formula; symmetry; system; functional; remark; result
hcp Ru (10-11)[1-210] symmetric tilt grain boundary containing Ge; -; one impurity atom per 0.66 nm²; DFT (r2SCAN); not checked against measurements; free-surface segregation energy from a substitutional site in bulk Ru (negative if bound) (solute left where the cleavage finds it) -1.98 eV
α-cristobalite SiO2(101) with 4.9 single silanols per nm²; -; "surface O atom (bonded to H, and to S of the adsorbate; accepting an H bond from O, donating an H bond to O; 0.5 Å above the adsorbate-free surface's top heavy atom) beside reacted atomic S (turned into HOS (with OH from the slab, on Si)), coverage 0.61 per nm²"; r²SCAN ΔSCF on r²SCAN+rVV10 geometries; "its lab check passed, but had no case like this; other products may be lower"; "core-level O 1s binding energy (from the vacuum level of the adsorbate-free surface, calibrated to one measured line) 538.66 eV; core-level O 1s binding-energy shift (relative to the substrate's own line) 0.69 eV; initial-state part of the O 1s shift (relative to the substrate's own line) 0.82 eV; final-state (screening) part of the O 1s shift (relative to the substrate's own line) -0.13 eV"
W; Im-3m; free-standing 0.46 nm thick (111) film, 5 atomic layers, 300 K, current along [10-1]; PBEsol on rescaled r²SCAN geometries; "not checked against measurements; very sensitive to the Fermi level"; "ballistic conductance per width (Fermi level shifted by -0.2 eV) 4.69 G₀/nm; ballistic conductance per width (Fermi level shifted by -0.1 eV) 4.41 G₀/nm; ballistic conductance per width (Fermi level shifted by +0.1 eV) 1.43 G₀/nm; ballistic conductance per width (Fermi level shifted by +0.2 eV) 2.45 G₀/nm"
EI fragmentation CH₂FCN + e⁻ → [CN]⁺ + CH₂F + 2e⁻ (gas phase); -; parent molecule: fluoroacetonitrile; r²SCAN-D4//ωB97X-D3(BJ); -; thermochemical threshold energy at 0 K 18.67 eV
N_O defect in a-In-Zn-O (In/Zn = 5/1); -; relative to half a molecule each of N₂ and O₂, electron chemical potential at the CBM, O site originally bonded to In at 2.09, 2.10 and 2.16 Å; DFT (r2SCAN); "a learned potential made the glass; not checked against measurements, and a related check on crystals missed; a single hole may be bound too weakly; one site in one model; may include the glass's own relaxation"; formation energy (charge 0) 4.89 eV
(Sr, Mo) co-doped monoclinic ZrO₂ (P21/c) with 6.25% Sr and 6.25% Mo on the cation sites; -; unstressed, disorder represented by a single Zr₂₈Sr₂Mo₂O₆₄ quasirandom cell; hybrid DFT (HSE06); not checked against measurements; "shortest edge of the pseudocubic cell 5.178 Å; middle edge of the pseudocubic cell 5.180 Å; longest edge of the pseudocubic cell 5.415 Å"
180° domain wall on the (21-30) plane in wurtzite ZnO; -; stepped IDB* (a kink each 2½ cells), propagating through movement of those kinks, under -2% c-plane biaxial strain; LDA on r²SCAN+rVV10 geometries; not checked against measurements; "wall energy 243.6 mJ/m²; barrier for the whole wall to move one step 127.2 mJ/m²"
a-InGaZnO (In:Ga:Zn = 1:2:1); -; Ga atom (bonded to 5 O at 1.79 to 2.34 Å), non-defective cell, melt-quench realization 2; DFT (r2SCAN); "such values missed their lab check; a learned potential made the glass"; "quadrupole coupling C_Q of ⁷¹Ga -29.6 MHz; field-gradient asymmetry η 0.47"
CHCHCCHO* dissociation to CHCHCCO* + H* at the (111) surface of copper; -; -; harmonic transition-state theory on r²SCAN+rVV10//rev-vdW-DF2; the same calculation in rev-vdW-DF2 missed its lab check on barriers; "log10 of the forward rate constant in s⁻¹ (200 °C) 4.1; log10 of the forward rate constant in s⁻¹ (300 °C) 5.8; log10 of the forward rate constant in s⁻¹ (400 °C) 7.0; log10 of the backward rate constant in s⁻¹ (300 °C, per site at unit coverages) 7.2"
one Al atom filling a single Ni vacancy 3.3 Å beneath the Ni/Si-terminated (010) facet of NiSi; -; b < a < c setting; BEEF-vdW on rescaled rev-vdW-DF2 geometries; the same calculation in rev-vdW-DF2 missed its lab check on pure metals; "substitution energy (Al taken from solid Al, Ni returned to ferromagnetic solid Ni) 1.82 eV; segregation energy (from the like site 5.0 Å deep, negative if this site is favored) -0.06 eV"
orthorhombic Si₂N₂O; #36; copper incorporated on the silicon sublattice, charge -1, spin 1, about C1 symmetry, nucleus: Si with 1 O at 1.59 Å and 3 N at 1.74 Å, 3.06 Å from the atom with the most spin; hybrid DFT (HSE06); -; "net spin on the atom (in its Voronoi cell) 0.006 electrons; net s spin on the atom (in its PAW sphere) 0.001 electrons; net p spin on the atom (in its PAW sphere) 0.004 electrons; net d spin on the atom (in its PAW sphere) 0.003 electrons"
AlN (0001) growth surface, 2×2, with N adatoms and H surface coverage; -; "reaction SiH4(g) + H* → SiH3* + H2(g) (exchange with a surface group; the molecule's H atom bonds to the surface group's H atom, and the rest of the molecule stays on the surface) at a surface N adatom, 1.00 nm² surface cell"; RPBE//r²SCAN+rVV10; not checked against measurements; adsorption energy before reaction (negative if bound) 0.11 eV
4H-SiC; P63mc; vacancy of Si next to interstitial F, 4H polytype, charge 0, spin 3/2, on the hexagonal site of Si, about Cs symmetry, nucleus: Si with 4 C at 1.83 to 1.90 Å, 1.83 Å from the atom with the most spin, mean of 4 alike; PBEsol on HSE06 geometries; "a state with opposed spins is lower; not HSE06's ground state"; net spin on the atom (in its Voronoi cell) 0.018 electrons
gas-phase ligand exchange SiH2Cl2 + SiH2Cl2 → SiHCl3 + SiH3Cl; -; -; ωB97M-V//ωB97X-D3(BJ); not checked against measurements; activation enthalpy at 298 K (from separated reactants, singlet path) 170.3 kJ/mol
hexafluorobutadiene adsorbed on bare monoclinic HfO2(-111); -; coverage 0.76 per nm², reacted: split into C4F5 (on Hf and O) and F (on Hf), 1 C-F bond opened; rev-vdW-DF2//r²SCAN+rVV10; "not checked against measurements; other products may be lower"; reactive adsorption energy from the gas (negative if exothermic) -2.55 eV
orthorhombic TiSi₂; #70; randomly distributed O interstitials, 6.2 defects per 100 lattice sites, static lattice, directionally averaged; r²SCAN + Kubo-Greenwood on PBEsol geometries; "not checked against measurements; the interstitials may not be on their most stable site; another site could change it twofold or more"; "residual resistivity 133 μΩ cm; residual resistivity per defect concentration 21 μΩ cm per % of sites"
a-InGaZnO (In:Ga:Zn = 3:1:2); -; "Zn atom (neighbours O at 1.99, 2.06, 2.09 and 2.44 Å; H at 1.71 Å; nearest metal Zn at 2.85 Å; 1.71 Å from the defect) at interstitial H (charge -1; as H on metal; nearest metals Zn at 1.7 Å, In at 1.9 Å, In at 2.8 Å, Zn at 3.0 Å and Zn at 3.2 Å)"; r²SCAN ΔSCF; "not checked against measurements; a learned potential made the glass; usually not the lowest form at this charge; includes a lasting rearrangement of the glass; without the cell's charged background, about 0.2 eV higher per unit of positive charge"; core-level Zn 2p binding-energy shift (relative to its element's mean in the defect-free film) 0.53 eV
wurtzite GaN doped with 33.3% Y on the cation sites; -; biaxially strained (0%) (0001) film, single Ga₃₂Y₁₆N₄₈ SQS, coherent polarization reversal through the layered hexagonal phase; DFT (LDA); not checked against measurements; "switching barrier 321.8 meV per formula unit; energy of the reversed state relative to the start, with the dopants left in place 0.1 meV per formula unit"
gaseous AlH2(PH3); -; name: dihydrido(phosphine)aluminium; ωB97M-V//ωB97X-D3(BJ); -; "change in the cation's energy on relaxing from the neutral's geometry -0.77 eV; change in the anion's energy on relaxing from the neutral's geometry -0.36 eV"
gas-phase dissociative ionization e⁻ + Ge(CH2SiMe3)Cl3 → GeCl3 + CH2SiMe3⁺ (rearranged) + 2 e⁻; -; -; PBE0-D3(BJ)//ωB97X-D3(BJ); not checked against measurements; thermochemical threshold energy at 0 K 9.72 eV
initially bare TiN(100), then modified (N replaced by O: 2.8 per nm²); -; recoil ejection of O from the surface, 0.71 nm² slab at 0 K, O launched at 9.485 eV along the outward normal from 0.14 Å below the top atom, 5 bonds to substrate Ti, single run; r²SCAN molecular dynamics; -; "greatest force pulling the O back 3.73 eV/Å; rise of the O at the greatest force 1.88 Å; angle of its flight from the normal (as the O comes clear) 9 degrees; kinetic energy of its lateral motion (as the O comes clear) 0.03 eV; kinetic energy of the slab (as the O comes clear) 0.44 eV; largest displacement in the slab (as the O comes clear) 0.18 Å"
gas-phase dissociation MoO2(NMe2) → MoO(NMe2) + O; -; -; ωB97M-V//ωB97X-D3(BJ); not checked against measurements; bond dissociation energy at 0 K 6.51 eV
gaseous GeH(OMe)3⁻; -; doublet, anion of: trimethoxygermane; ωB97X-D3(BJ); the ion is at best metastable; "Hirshfeld charge on the Ge atom 0.27 e; Hirshfeld charge on the lone H on the central Ge -0.11 e; least positive Hirshfeld charge on one methoxo ligand -0.41 e; most positive Hirshfeld charge on one methoxo ligand -0.34 e; Hirshfeld spin population on the Ge atom 0.55; Hirshfeld spin population on the lone H on the central Ge 0.03"
gas-phase reaction La(NMe2)3 + H2O → La(NMe2)2(OH) + HNMe2; -; -; CCSD(T)//ωB97M-V; "not checked against measurements; the saddle lies below the separated products; the reactants first form a complex; a lower saddle may have been missed; the barrier from the reactants' complex may be much higher"; activation enthalpy at 298 K (one step, from separated reactants) -75.3 kJ/mol